{"compound": "Ag-Cd-Bi compound Ag2CdBi", "space_group": "No. 25", "method": "r²SCAN+rVV10", "magnetic moment [Bohr magnetons per atom]": 0.00}
{"compound": "copper silver phosphide Cu7AgP16", "space_group": "No. 1", "system": "temperature: 600, bands: hse06, carriers: holes, doping: 19", "method": "strained cells' levels (r²SCAN, without spin-orbit coupling)", "deformation potential constant for holes [eV]": 2.7}
{"compound": "tetragonal GeP", "space_group": "I4mm", "system": "(101) surface", "method": "r²SCAN", "surface energy per unit area [J m-2]": 0.34}
{"compound": "molybdenum iridium silicide Mo6IrSi", "space_group": "No. 200", "system": "(321) slab", "method": "PBEsol", "work function φ [eV]": 4.23}
{"compound": "rutile (TiO2)", "experimental value": "shear modulus = 112.4 GPa (rutile, 298 K, isotropic average), Young's modulus = 283 GPa (rutile, ceramic)", "method": "r²SCAN", "G-modulus [GPa]": 121, "Young's modulus [GPa]": 309}
{"compound": "ZnIn2SiAs4", "space_group": "I-42m", "method": "r²SCAN", "ΔEf [eV/atom]": -0.31}
{"compound": "Rb2CdGe", "space_group": "Cmcm", "method": "r²SCAN", "G-modulus [GPa]": 8, "Young's modulus [GPa]": 20}
{"compound": "ordered LaTa0.5Nb0.5ON2 (100)", "space_group": "No. 1", "method": "r²SCAN", "remark": "may be polar", "surface energy per unit area [J m-2]": 1.36}
{"compound": "rubidium mercury germanide Rb2HgGe", "space_group": "No. 12", "method": "r²SCAN+rVV10", "ΔEf [eV/atom]": -0.15}
{"compound": "thallium chromium tin sulfide TlCrSnS4", "space_group": "No. 6", "method": "r²SCAN+rVV10", "G-modulus [GPa]": 23, "Young's modulus [GPa]": 58}
{"compound": "magnesium chromium rhodium sulfide MgCrRhS4", "space_group": "No. 74", "method": "r²SCAN", "largest site-resolved magnetic moment [μ_B]": 2.75, "saturation magnetization [T]": 0.00, "min(E_non-FM) − EFM [meV per magnetic atom]": -9}
{"compound": "gold indium telluride AuIn3Te5", "space_group": "No. 146", "method": "HSE06", "theoretical direct band gap [eV]": 1.36, "theoretical energy gap including spin-orbit interaction [eV]": 1.16}
{"compound": "iridium platinum phosphide Ir2Pt3P10", "space_group": "No. 14", "method": "r²SCAN", "V/N [Å³ per atom]": 15.4}
{"compound": "Ra2SiO4 (100)", "space_group": "No. 12", "method": "r²SCAN", "ionization potential (IP) [eV]": 3.19}
{"compound": "ordered Sr0.5Ca1.5Cd", "space_group": "No. 191", "method": "r²SCAN", "remark": "the magnetic order is undecided", "largest site-resolved magnetic moment [μ_B]": 0.11, "saturation magnetization [T]": 0.02, "unsigned degree of spin polarisation at EF [%]": 5}
{"compound": "AlScCO", "space_group": "No. 164", "method": "TASK", "theoretical Eg^dir − Eg (TASK) [eV]": 0.61}
{"compound": "gold sulfide Au2S", "space_group": "No. 224", "method": "r²SCANh", "magnetic moment [Bohr magnetons per atom]": 0.00}
{"compound": "TaBO4", "space_group": "No. 141", "method": "HSE06", "magnetic moment [Bohr magnetons per atom]": 0.00}
{"compound": "Cd2B2O5", "space_group": "No. 2", "system": "wavelength: 248, thickness: 2000, diameter: 80, bias: 5, gap: HSE06, bands: semilocal, electron mobility: 100", "method": "a photodiode's simulation (drift-diffusion from r²SCAN and HSE06, with an input set by hand)", "remark": "with an input set by hand", "photodiode cut-off frequency [GHz]": 0.38, "photodiode quantum efficiency (QE) at 248 nm [%]": 90, "bandwidth-efficiency product (BEP) [GHz]": 0.34, "photodiode saturation current density [A/cm²]": 94.1}
{"compound": "CuB2O4", "space_group": "No. 136", "method": "r²SCAN+U", "largest site-resolved magnetic moment [μ_B]": 0.68, "saturation magnetization [T]": 0.00, "min(E_non-FM) − EFM [meV per magnetic atom]": -1}
{"compound": "barium lanthanum oxide BaLa2O4", "space_group": "No. 227", "method": "HSE06", "magnetic moment [Bohr magnetons per atom]": 0.00}
{"compound": "stannite-type CdCu2SiTe4", "method": "HSE06", "theoretical E_gap [eV]": 1.32}
{"compound": "Re-Cu-Al compound Re8CuAl5", "space_group": "No. 99", "method": "r²SCAN", "V/N [Å³ per atom]": 14.0}
{"compound": "Mo3W4Te6S8", "space_group": "No. 146", "method": "Boltzmann equation in r²SCAN+rVV10", "off-diagonal share of the lattice thermal conductivity at room temperature from r2SCAN Boltzmann transport [%]": 0.47, "lattice thermal conductivity anisotropy ratio κ_max/κ_min at room temperature (BTE, r2SCAN)": 10.01, "smallest principal value of the lattice thermal conductivity tensor at room temperature from the Boltzmann transport equation with r²SCAN [W m⁻¹ K⁻¹]": 2.36, "mean ratio of phonon line width to phonon frequency at room temperature (DFT-BTE, r2SCAN) [%]": 0.29, "mean phonon thermal conductivity κph at room temperature calculated using r2SCAN with van der Waals corrections [W m⁻¹ K⁻¹]": 16.5}